DFT results

compound & space group & system & method & electron work function [eV] \\
\hline
(11-20) CaCu$_2$Si surface & R-3m & 6.1 Å thick film & MS0 & 4.0 \\